At the DFT (r2SCAN) level, hydrogen interstitial defect in a-In-Si-O, In/Si = 5/1 (charge -1, as a hydroxyl whose O is bonded to In at 2.29 Å, In at 2.36 Å, In at 2.40 Å, with the next O 2.58 Å from H) (remark: a learned potential made the glass; this method's wavenumbers just missed their lab check) shows a harmonic O-H stretch wavenumber of 3700 cm-1, a O-H bond length of 0.970 Å and a Bader charge of H of 0.57 e.
According to HSE06 on r²SCAN geometries, cubic BN (F-43m) doped with O on 1.56% of the N sites (1.3×10²¹ cm⁻³) (periodic array of neutral dopants, at the undoped r2SCAN lattice, no spin-orbit coupling) (remark: not checked against measurements) has a spectral weight kept by the unfolded band (at the Fermi surface) of 63 %, a share of the band on O (at the Fermi surface) of 6.8 % and a share of the band on the replaced atom before doping (at the Fermi surface) of 0.6 %.
According to TASK, V_O near the a-La2O3/a-HfO2 interface (2.2 Å into the amorphous HfO2 from interface 2, at a site bonded to 4 Hf) (remark: one site in one model; the defect moves or rebonds away from this site; not converged with the cell's size; a lower structure may be missing; the same calculation in HSE06 missed its lab check) has a transition level above valence band of amorphous La2O3 (+2/0) of 2.99 eV.
At the ωB97M-V/SMD//B3LYP-D4 with no outer waters level, [Mn(SO4)(H2O)5]⁺(aq) (octahedral, quintet, ligand bound by 1 sulfuryl O; ligand, in any protonation state: sulfate) shows a HOMO energy of -10.519 eV, a LUMO energy (may be a diffuse state) of -2.171 eV, a continuum solvation energy of -541.5 kJ/mol and a dipole moment (about the center of mass) of 29.22 D.
According to DFT (PBEsol), the band of the rock of CH3 bonded to N (the 2nd highest in wavenumber of 4 such; one mode per cell) at the reacting site before the step NMe2* + H* → HNMe2 (earlier: HNMe2 dissociates at a bond to H) on Mo(110) (clean) (1.1 nm² cell) (remark: such values missed their lab check in r2SCAN+rVV10) has a harmonic wavenumber of 1072 cm-1.
At the DFT (r2SCAN) level, Tb-substituted polar orthorhombic HfO2 with Tb on 6.25% of cation sites and 1.56% of the O sites vacant to compensate it (stress-free, one quasi-random Hf30Tb2O63 cell, single domain, axis 1 the long one and 3 along the polarization as counted from fluorite) (remark: not checked against measurements) shows an elastic constant C44 of 90 GPa, an elastic constant C55 of 80 GPa and an elastic constant C66 of 120 GPa.
At the r²SCAN on r²SCAN+rVV10 geometries level, a surface Si atom (bonded to 4 Ti, and to Si of the adsorbate; 0.1 Å above the adsorbate-free surface's top heavy atom) beside reacted SiMe3(OMe) (split into C3H9Si (on Si and Ti) and CH3O (on Ti)) on bare C54-TiSi2(001) (coverage 0.64 per nm²) (remark: the thin slab distorts; the surface is metastable, as it has a lower form; other products may be lower) shows a Bader charge of Si (ground state) of -0.46 e and a Bader charge of Si (with the core hole, counting its charge) of -1.11 e.
According to r²SCAN+rVV10, the reaction SiH2I2 → SiH2I* + I* (dissociative adsorption) on bare silicon (100) surface with p(2×2) buckled dimers (1.18 nm² cell) (remark: not checked against measurements) has an adsorption energy before reaction (negative if bound) of -0.83 eV and a reaction energy (from the separated reactants to the product) of -3.03 eV.
According to hybrid DFT (HSE06), the Sc_Si defect in Si2N2O (disilicon dinitride oxide) in Cmc21, orthorhombic (in its lowest form at each charge) (remark: the supercell may bias an open shell's anisotropy; not checked against measurements) has a change in formation energy at a hydrostatic volume change of -1.5% (charge +1, Fermi level at the valence band top) of 120 meV, a change in formation energy at a hydrostatic volume change of +1.5% (charge +1, Fermi level at the valence band top) of -151 meV, a change in formation energy at -2% biaxial strain in the (001) plane (charge +1, Fermi level at the valence band top) of 184 meV, a change in formation energy at +2% biaxial strain in the (001) plane (charge +1, Fermi level at the valence band top) of -448 meV, a change in formation energy at -1% strain under uniaxial stress along [100] (charge +1, Fermi level at the valence band top) of 98 meV and a change in formation energy at +1% strain under uniaxial stress along [100] (charge +1, Fermi level at the valence band top) of -115 meV.
At the r²SCAN+rVV10 level, P21/c Hf0.75Zr0.25O2 with 3.12% of the cations replaced by Ti (stress-free, one quasi-random Hf23Zr8TiO64 cell) shows an effective coordination number of Ti of 5.9, a mean bond length of Ti of 2.018 Å, an effective coordination number of Hf of 6.7, a mean bond length of Hf of 2.126 Å, an effective coordination number of Zr of 6.7 and a mean bond length of Zr of 2.137 Å.
At the DD-r²SCAN + one-dimensional multiphonon theory with HSE06 coupling level, the Rh_Ga defect in GaAs (gallium(III) arsenide) (net spin 2 μB at charge 0 and 3 μB at charge -1) (remark: the spin is unsure; the carrier changes its orbital on the way; from an extrapolated curve; other routes probably dominate; such values missed their lab check badly, and real capture can be far faster) shows a direct multiphonon capture cross-section at 300 K (hole capture at charge -1) of 5.2e-21 cm².
According to DFT (r2SCAN), an In atom (bonded to 5 O; 2.36 Å from the defect) at an O vacancy holding two H (charge +2; as one H on metal and a hydroxyl; the missing O was bonded to 3 In and 1 Zn; nearest metals In at 2.1 Å, In at 2.2 Å, Zn at 2.7 Å, In at 2.7 Å and Zn at 2.9 Å) in amorphous In-Ga-Zn oxide (In:Ga:Zn = 3:1:1) (remark: not checked against measurements; a learned potential made the glass; without the cell's charged background, about 0.2 eV higher per unit of positive charge; with the core hole its sign may differ) has an initial-state In 1s binding-energy shift (relative to its element's mean in the defect-free film) of 0.48 eV and an initial-state In 1s binding-energy shift (relative to the same atom without the defect) of 0.63 eV.
According to r²SCAN with half a core hole, an O atom (neighbours Ga at 1.86 Å (which has 4 O), In at 2.06 Å (5 O), In at 2.21 Å (6 O)) in amorphous InGaZnO4 (a-InGaZnO4) (defect-free, quenched sample 8, rearranged to a lower form, 1 eV broadening, energy scale calibrated to ZnO's measured peak) (remark: not checked against measurements; a learned potential made the glass) has a peak cross-section of the O K-edge absorption (1st of 3 peaks) of 0.84 Mb, a peak cross-section of the O K-edge absorption (2nd of 3 peaks) of 1.38 Mb and a peak cross-section of the O K-edge absorption (3rd of 3 peaks) of 0.56 Mb.
According to r²SCAN+rVV10 on rev-vdW-DF2 geometries, an ordered monolayer of the alkyne C14H26 (R-C≡CH → RCC* + ½ H2, R = dodecyl) on unmodified tantalum (110) (5.21 molecules per nm², 2 per cell) (remark: this kind of calculation missed its lab check; such changes were mostly too negative) has a change in work function on coating of -1.05 eV.
At the DFT (r2SCAN) level, an O atom (bonded to 3 In; 3.03 Å from the defect) at an O vacancy (charge +2; the missing O was bonded to 3 In and 1 Ga; nearest metals Ga at 2.3 Å, In at 2.6 Å, In at 2.6 Å, In at 2.6 Å and Zn at 2.7 Å) in a-InGaZnO (In:Ga:Zn = 4:1:1) (remark: not checked against measurements; a learned potential made the glass; without the cell's charged background, about 0.2 eV higher per unit of positive charge; with the core hole its sign may differ) shows an initial-state O 1s binding-energy shift (relative to its element's mean in the defect-free film) of -0.09 eV and an initial-state O 1s binding-energy shift (relative to the same atom without the defect) of 0.15 eV.
At the r²SCAN+rVV10 level, the reaction Si-H* + SiH3(NiPr2) → Si-SiH3* + HNiPr2 (ligand exchange on a hydrogen-ended surface) on (2×1)-reconstructed Si0.5Ge0.5(100) surface with each dimer atom capped by a single hydrogen atom (1.22 nm² cell) (remark: one random arrangement of the alloy) shows a H-N distance at the transition state (a bond that the reaction forms) of 1.04 Å, a Si-Si distance at the transition state (a bond that the reaction forms) of 2.90 Å, a Si-H distance at the transition state (a bond that the reaction breaks) of 2.46 Å, a Si-N distance at the transition state (a bond that the reaction breaks) of 1.90 Å and a lower bound on the transition state's imaginary frequency of 41 cm-1.
At the DFT (r2SCAN) level, oxygen-vacancy–hydrogen complex near the interface of an amorphous ZrO2 film on amorphous Al2O3 (0.6 Å into the amorphous ZrO2 from interface 1) (remark: one site in one model; not checked against measurements) shows a binding energy (positive if bound) relative to a free H atom (charge 0 before and after) of 2.85 eV and a binding energy (positive if bound) relative to a free H atom (Fermi level at the CBM of amorphous ZrO2) of 2.85 eV.
According to optB88-vdW//rev-vdW-DF2, the elementary step AlH(CH3)2* → AlH(CH3)* + CH3* on NiAl(110) (Al/Ni termination) precovered with 7.5 Cl per nm² (0.94 nm² cell) (remark: the same calculation in rev-vdW-DF2 missed its lab check on clean surfaces' barriers; the layer rearranges into a higher form than its reference, and a lower one may exist) has an activation barrier from the adsorbed reactant of 0.38 eV.
At the RPBE//rev-vdW-DF2 level, SiH4/iPr-amd-covered CoSi2(111) (Si-terminated, 1.3 iPr-amd/nm²) (1.49 nm² cell, iPr-amd: N,N'-diisopropylacetamidinate) (remark: the same calculation in rev-vdW-DF2 missed its lab check on clean surfaces; the clean surface's cell may differ in width) shows a change in adsorption energy from the clean surface (positive if weaker) of 0.09 eV.
At the optB88-vdW//rev-vdW-DF2 level, the reaction Zr(CH3O)(MeCp)2(CH3)* → Zr(CH3O)(MeCp)(CH3)* + (MeCp)* on Al-terminated D023-ZrAl3(110) (remark: the same calculation in rev-vdW-DF2 missed its lab check; the saddle is mainly another motion than the bond's breaking) shows an activation barrier from the adsorbed reactant of 0.88 eV and an energy of the transition state relative to the gas-phase reactant of -0.59 eV.
According to B2GP-PLYP-D3(BJ)//ωB97X-D3(BJ), TaF4(NiPr2) → TaF3(NiPr2) + F (gas phase) (remark: not checked against measurements) has a bond dissociation energy at 0 K of 6.07 eV.
According to r²SCAN+rVV10 on rescaled rev-vdW-DF2 geometries, inward diffusion of P at the Si/Ti-terminated Ti5Si3(0001) surface (2.1 P atoms/nm², from its most stable site on the surface to that up to 2.15 Å deep) (remark: not checked against measurements; the slab may have a lower magnetic state) has an overall barrier (without zero-point energy) of 2.42 eV.
According to rev-vdW-DF2, the reaction SiI3OCH(CH2N(CH3)2)(CH3)* → SiI2OCH(CH2N(CH3)2)(CH3)* + I* on Ni/Si-terminated NiSi(010) (axes b < a < c) (remark: not checked against measurements; the surface itself rearranges) has a reaction energy (each species adsorbed separately) of -1.71 eV.
At the HSE06-D3(BJ)//r²SCAN+rVV10 level, the reaction Zr* + 4 F* + 4 Htfac(g) → Zr vacancy + Zr(tfac)4(g) + 4 HF(g) (tfac = trifluoroacetylacetonate) at a top Zr atom (originally bonded to 6 F; already out on the surface, 6.4 Å from its lattice site) on fluorinated monoclinic ZrO2(-111), with 18.0 F per nm² (in a rebuilt form of the surface, 1.33 nm² cell) (remark: r2SCAN+rVV10 missed its lab check on which materials etch; the surface has many rebuilt forms, and lower ones may exist; the surface is metastable, as it has a lower form) shows an overall reaction energy per atom removed of 2.33 eV.
At the DFT (r2SCAN) level, a free-standing 3.1 nm thick (111) film of Cu in Fm-3m (15 atomic layers, with 9 O atoms/nm² adsorbed in an ordered layer on the top face) (remark: magnetic here, unlike the bulk, perhaps spuriously; functionals differ widely on its moments) shows a density of states at the Fermi level (per atom of the conductor) of 0.304 states/(eV atom).
According to DFT (r2SCAN), an N vacancy near the interface of SiO2 on the polar faces of GaN (0.7 Å into the GaN from interface 2, the N face, (000-1), of GaN against SiO2, total charge +1, reaction: among the atoms of the N vacancy + H2, a step that breaks Ga-H and Si-H and forms Ga-H and Si-H) (remark: one path at one site in one model; a more direct path may be much lower; the products have a lower arrangement; not checked against measurements) has a reverse barrier of 0.47 eV.
At the r²SCAN+rVV10 level, a loss peak (mostly the antisymmetric N-H stretch of weakly hydrogen-bonded NH2 bonded to Si) in the infrared difference spectrum (after less before, reacting groups only, field normal to the surface, 20 cm-1 line width) of the step Ru(dmbd)(CO)3 → Ru(dmbd)(CO)2* + CO (dmbd = 2,3-dimethylbutadiene) on β-Si3N4(0001) with 6.0 NH2 and 6.0 NH per nm² (1.5 nm² cell) (remark: such values missed their lab check in r2SCAN+rVV10; the product may have lower forms) shows a harmonic wavenumber of 3600 cm-1.
At the DFT (r2SCAN) level, interstitial Fe in alpha-Al2O3 in R-3c (net spin 0 μB at charge +2 and 1 μB at charge +1, in a metastable form at charge +1) (remark: the spin is unsure; a lower electronic state was found; a real capture probably passes through an excited state; such barriers missed their lab check, and real ones can be far lower) shows a Marcus capture barrier (electron capture at charge +2) of 0.28 eV, a classical capture barrier from the configuration-coordinate curves (hole capture at charge +1) of 1.35 eV and a Marcus capture barrier (hole capture at charge +1) of 1.13 eV.
At the rev-vdW-DF2 level, the reaction CHCHCHC* → CCHCHC* + H* on Si-terminated hexagonal MoSi2(10-11) (remark: not checked against measurements) shows a reaction energy (each species adsorbed separately) of 0.12 eV.
According to DFT (r2SCAN), GaP (F-43m) at a substitutional Si doping level of 7.7×10²⁰ cm⁻³ (P-site dopant fraction x = 3.12%) (periodic array of neutral dopants, at the undoped r2SCAN lattice, no spin-orbit coupling) (remark: not checked against measurements) has a Fermi level below the valence band edge of 0.196 eV and a Fermi level below the conduction band edge of 1.926 eV.
According to r²SCAN+rVV10 + harmonic transition-state theory on rescaled r²SCAN geometries and vibrations, interstitial Cl (Cl_i) diffusion in VN (vanadium mononitride) in P-6m2, hexagonal (at rest Cl takes a site of N and pushes that atom out, in the fastest direction, along [001]) (remark: not checked against measurements; the lowest interstitial has a host atom off its site, which may take a high barrier to reach; in the undisturbed crystal it would dissolve less, bind to vacancies much more strongly and perhaps move faster; the small cell strains the interstitial, raising its energy; the small cell strains the saddle, raising its energy; one saddle of the network is mostly a move of host atoms, with an assumed prefactor; a lower path may have been missed; most of the impurity would be trapped at vacancies, so a measured diffusivity would be lower) has a log10 of the diffusivity in m²/s (100 °C) of -76.6, a log10 of the diffusivity in m²/s (400 °C) of -45.4, a log10 of the diffusivity in m²/s (800 °C) of -30.9, an activation energy of diffusion (Arrhenius slope at 400 °C) of 5.20 eV and a log10 of the diffusion prefactor D0 in m²/s (400 °C) of -6.5.
At the DFT (r2SCAN) level, H-doped Σ3 (111)[1-10] symmetric tilt grain boundary of fcc Al (one solute atom per 0.83 nm²) (remark: only its sign was checked against measurements) shows a Rice-Wang change in the work of separation per solute atom (negative if embrittling) (solute at its most stable site on either fracture surface) of -0.56 eV and a change in the work of separation per area (solute at its most stable site on either fracture surface) of -0.11 J/m².